Compound	Symmetry	System	observed	Functional	Result
2H-CuAlO2	P63/mmc	-	CuAlO2 (rhombohedral, R-3m): density 5.104 g/cm³ (X-ray)	r2SCAN	crystallographic density Dx 5.15 g/cm^3; energy relative to competing phases -28 meV/atom; E_coh 5.58 eV atom⁻¹
monoclinic As3 Ca1 Fe5	P2_1/m	-	-	r2SCAN	crystallographic density Dx 6.64 g/cm^3; energy relative to competing phases 41 meV/atom; E_coh 4.09 eV atom⁻¹; DOS(EF) 0.40 per eV per atom
A15 Nb3Al	-	treated as non-magnetic	Nb3Al (Pm-3n): density 7.29 g/cm³	r2SCAN	crystallographic density Dx 7.29 g/cm^3; E_coh 5.95 eV atom⁻¹; DOS(EF) 1.518 per eV per atom
Cd2P2O7	C2/m	-	Cd2P2O7 (P-1): density 4.965 g/cm³ (288 K)	r2SCAN	crystallographic density Dx 4.82 g/cm^3; energy relative to competing phases -25 meV/atom; E_coh 4.74 eV atom⁻¹
Sc5Tl4	P63/mcm	-	-	r2SCAN	crystallographic density Dx 8.24 g/cm^3; energy relative to competing phases 2 meV/atom; E_coh 3.53 eV atom⁻¹; DOS(EF) 0.65 per eV per atom
Hf3BeN	Cmcm	-	-	r2SCAN	crystallographic density Dx 12.06 g/cm^3; energy relative to competing phases -17 meV/atom; E_coh 6.45 eV atom⁻¹; DOS(EF) 0.66 per eV per atom
D019 PuGa3	-	-	density 9.48 g/cm³ (Ni3Sn type, X-ray)	r2SCAN	crystallographic density Dx 9.65 g/cm^3; energy relative to competing phases -11 meV/atom; E_coh 3.41 eV atom⁻¹; DOS(EF) 0.67 per eV per atom
monoclinic Ag2 Cd1 S4 Sn1	Pm	-	Ag2 Cd1 S4 Sn1 (orthorhombic, Cmc21): density 4.9521 g/cm³ (X-ray density)	r2SCAN+rVV10	crystallographic density Dx 4.90 g/cm^3; energy relative to competing phases 74 meV/atom; E_coh 3.30 eV atom⁻¹
Mg3ZnO4	Cm	-	-	r2SCAN	crystallographic density Dx 3.56 g/cm^3; energy relative to competing phases 82 meV/atom; E_coh 4.80 eV atom⁻¹
monoclinic Bi3 Sb1 Te6	P2_1/m	-	-	r2SCAN+rVV10	crystallographic density Dx 7.07 g/cm^3; energy relative to competing phases 43 meV/atom; E_coh 2.74 eV atom⁻¹
VMo2O6	P42/mnm	-	-	r2SCAN	crystallographic density Dx 5.89 g/cm^3; energy relative to competing phases 29 meV/atom; E_coh 5.93 eV atom⁻¹; DOS(EF) 0.31 per eV per atom
MAX-phase Mn2GaC	-	-	density 6.96 g/cm³ (theoretical density from lattice parameters)	r2SCAN	crystallographic density Dx 7.05 g/cm^3; energy relative to competing phases -15 meV/atom; E_coh 4.40 eV atom⁻¹; DOS(EF) 0.39 per eV per atom
tetragonal Au1 Co14	P4_2/mnm	-	-	r2SCAN	crystallographic density Dx 9.84 g/cm^3; energy relative to competing phases 154 meV/atom; E_coh 4.49 eV atom⁻¹; DOS(EF) 0.86 per eV per atom
TiAuGa2	P4/mmm	-	-	r2SCAN	crystallographic density Dx 10.04 g/cm^3; energy relative to competing phases -2 meV/atom; E_coh 3.87 eV atom⁻¹; DOS(EF) 0.46 per eV per atom
orthorhombic Pd2 Te1	Cmc2_1	-	-	r2SCAN	crystallographic density Dx 10.14 g/cm^3; energy relative to competing phases 63 meV/atom; E_coh 3.77 eV atom⁻¹; DOS(EF) 0.48 per eV per atom
monoclinic WO3	P2_1/c	-	density 7.21 g/cm³ (γ, monoclinic, distorted ReO3 type, 295 K), cohesive energy 2439.8 kJ/mol (standard enthalpy of atomisation at 298 K)	r2SCAN+rVV10	crystallographic density Dx 7.50 g/cm^3; energy relative to competing phases -55 meV/atom; E_coh 6.57 eV atom⁻¹